At the r²SCAN level, B20 RuSi shows a mean linear thermal expansion at 300 K in the full quasi-harmonic approximation by r2SCAN of 5.7 10⁻⁶/K and a share of the positive part of the expansion at 300 K that modes with a negative Grüneisen parameter cancel, by r2SCAN of 0.00 %.